cubic Mg2ScZn in F-43m, #216 by vdW-DF3-opt2 → enthalpy of formation -0.14 eV per atom
monoclinic Ca2AlIn3O8 in Pm, #6 by rMS-RPBEl → V/N 13.6 Å³/atom
hexagonal BaAgBi in P63/mmc, #194 by DFT-r2SCAN (remark: without LO-TO splitting) → highest optical phonon frequency at Γ 121 cm⁻¹
hexagonal Zr4RuAlN2 in P-6m2, #187 by DFT-PBEsol → enthalpy of formation -1.11 eV per atom
orthorhombic NbW3CN3 in Pmm2, #25 by DFT-HSE06 → enthalpy of formation -0.44 eV per atom
tetragonal NaBGeO4 in I-4, #82 by DFT-PBEsol → electron band mass 0.52 m₀
trigonal Ti2Mo2S5Te3 in P3m1, #156 by HSE12s → N(E) within ~0.4 eV of E_F 0.217 states/eV per atom
CdZn2STeSe in C2 by PET-OMAD-S (machine-learned potential) → G_Hill 22.06 GPa, modulus of elasticity (Hill average) 58.54 GPa, VRH Poisson's ratio 0.327, polycrystalline longitudinal elastic wave velocity v_l 4.000 km/s, speed of sound (shear waves, polycrystal) 2.028 km/s, Debye temperature Θ_D from the average sound velocity 231.9 K
trigonal RbMgSbI6 in P312, #149 by PET-OMAD-S (machine-learned potential) (remark: without LO-TO splitting) → highest optical phonon frequency at Γ 212 cm⁻¹
LuSi2TaO8 in I-4 by DFT-HSE06 → calculated min. direct gap 5.187 eV
Ca2PtPd in Fm-3m by TPSS → enthalpy of formation -0.70 eV per atom
rhombohedral Mg2Cd3Se3Te2 in R3m, #160, -1.2% uniaxial strain along [0001] by DFT-HSE06 → calculated band gap 1.29 eV
trigonal ordered Sn0.25Ge1.75Pb in P3m1, #156 by DFT-PBEsol → C44 17.47 GPa, VRH Poisson's ratio 0.317, polycrystalline longitudinal elastic wave velocity v_l 3.219 km/s, speed of sound (shear waves, polycrystal) 1.666 km/s, Debye temperature Θ_D from the average sound velocity 179.9 K
orthorhombic Ru2ZnAl3 in Cmmm, #65 by DFT-PBEsol → V/N 13.5 Å³/atom
hexagonal AgIn5 in P-62m, #189 by DFT (LDA) → N(E) within ~0.2 eV of E_F 0.412 states/eV per atom
orthorhombic NbTi3C4 in Pmmm, #47 by DFT-r2SCAN → V/N 10.4 Å³/atom